PBEsol gives an Al substitutional on Si (site 1 of 3) in orthorhombic GaSi3Sr4 (Pmm2, orthorhombic) (on 1 of 12 sublattice sites) a N(E) within ~0.4 eV of E_F of 0.456 states/eV per atom.